First-principles data

When zinc-blende AlAs is calculated with BLYP, the static dielectric constant ε0 is 11.7. When it is measured, the static permittivity is 10 (zincblende).
We ran r2SCAN0 on CsCl-type CsI (Pm-3m) and found that its static dielectric constant ε0 is 7.0. In experiments on CsI (Pm-3m), the static permittivity is 6.59.